DFT results

PNBr2 (No. 36) by rev-vdW-DF2 => average electron effective mass 1.17 m₀
AlLaSe2 (No. 6) by M11-L => harmonic mean of the directional hole effective masses 0.456 m₀